formula, space group, case, functional, result
ZrCu₅Al₇, "C2, monoclinic", "neutral Al_Cu (next to 6 Al and 4 Cu), 26-atom supercell", HSE06, electronic DOS in a window of about ±0.4 eV centered on the Fermi energy 0.223 states/eV per atom
pyrite cobalt disulfide, -, "neutral V_Co, supercell of 24 atoms, under cobalt-rich conditions", PBEsol, ΔEf 1.26 eV